FeBe4Si (space group F-43m) by r2SCAN meta-GGA -> bulk modulus 186 GPa
Nb4BeSi (space group P4/mcc), (112) surface by r2SCAN meta-GGA -> work function 3.93 eV
CaPd5C3 (space group P-3) by r2SCAN meta-GGA -> formation energy -0.19 eV/atom
Mn2CrSbS6 (space group Cc) by r2SCAN+rVV10 -> formation energy -0.77 eV/atom
CrSi (space group P213) by r2SCAN meta-GGA (remark: the magnetic order is undecided) -> largest atomic moment 2.04 μB, magnetisation 0.28 T, size of the spin polarisation at Fermi level 6 %, lead of parallel spins over the best other order -21 meV per magnetic atom
Ga5C4 (space group P-1) by r2SCAN meta-GGA -> formation energy 0.07 eV/atom
FeSbO4 (space group I41md), transition: Néel by r2SCAN+U fit to orders, Monte Carlo -> Néel temperature by the fit to orders 179 K
CuB2O4 (space group Pbam) by r2SCAN+U+rVV10 -> formation energy -2.02 eV/atom